First-principles data

crystal & space group & theory & result & experiment \\
\hline
monoclinic Na$_2$O$_7$Ti$_3$ & P2$_1$/m & DFT-r2SCAN & D$_{calc}$ 3.46 g/cc; energy relative to the most stable decomposition products 8 meV per atom; atomization energy per atom 6.03 eV atom⁻¹ & density 3.507 g/cm³ \\
cubic HRu & Fm$\bar{3}$m & DFT-r2SCAN & D$_{calc}$ 10.85 g/cc; energy relative to the most stable decomposition products 144 meV per atom; atomization energy per atom 4.17 eV atom⁻¹; DOS at E$_F$ 0.54 per eV per atom & - \\
Pd6Se & P4/mmm & DFT-PBEsol & D$_{calc}$ 10.99 g/cc; energy relative to the most stable decomposition products 25 meV per atom; DOS at E$_F$ 0.60 per eV per atom & - \\
In15IrV15AsO64 & P1 & DFT-r2SCAN & D$_{calc}$ 5.95 g/cc; energy relative to the most stable decomposition products 57 meV per atom; atomization energy per atom 5.25 eV atom⁻¹ & - \\
rock-salt HfN & Fm-3m & DFT-r2SCAN & D$_{calc}$ 13.82 g/cc; energy relative to the most stable decomposition products 38 meV per atom; atomization energy per atom 7.52 eV atom⁻¹; DOS at E$_F$ 0.30 per eV per atom & density 13.8 g/cm³, cohesive energy 7.99 eV per atom (NaCl type) \\
monoclinic As$_2$Se$_7$Sr$_{10}$ & P2$_1$/c & DFT-r2SCAN & D$_{calc}$ 4.32 g/cc; energy relative to the most stable decomposition products 22 meV per atom; atomization energy per atom 4.27 eV atom⁻¹ & - \\
tetragonal Ge$_8$Ir$_8$K$_3$NaZn$_4$ & P4mm & r2SCAN+rVV10 & D$_{calc}$ 8.56 g/cc; energy relative to the most stable decomposition products 30 meV per atom; atomization energy per atom 4.63 eV atom⁻¹; DOS at E$_F$ 0.28 per eV per atom & - \\
PrN2 & C2/c & DFT-r2SCAN & D$_{calc}$ 6.47 g/cc; energy relative to the most stable decomposition products 137 meV per atom; DOS at E$_F$ 0.45 per eV per atom & - \\
hexagonal K$_6$MgO$_4$ & P6$_3$mc & DFT-r2SCAN & D$_{calc}$ 2.64 g/cc; energy relative to the most stable decomposition products -16 meV per atom; atomization energy per atom 3.16 eV atom⁻¹ & - \\
cubic Ge$_{12}$Rb$_4$Si$_{11}$ & Pm$\bar{3}$n & r2SCAN+rVV10 & D$_{calc}$ 4.24 g/cc; energy relative to the most stable decomposition products 34 meV per atom; atomization energy per atom 3.94 eV atom⁻¹; DOS at E$_F$ 0.40 per eV per atom & - \\
Ba3Ca4H12BrCl & P-6 & DFT-r2SCAN & D$_{calc}$ 3.39 g/cc; energy relative to the most stable decomposition products 59 meV per atom; atomization energy per atom 3.07 eV atom⁻¹ & - \\
rhombohedral Ni$_2$O$_6$PbSn & R3 & r2SCAN+U & D$_{calc}$ 7.81 g/cc; energy relative to the most stable decomposition products 17 meV per atom & - \\